Task: estimate the DFT-HSE06 result for the (11-20) surface of FeCo3Pd2 [P3m1] (7.8 Å film).
Answer: WF 4.25 eV

Task: estimate the DFT (LDA) result for Ti2In2N (10-11) [R-3m, no. 166] (5.4 Å thick).
Answer: WF 3.26 eV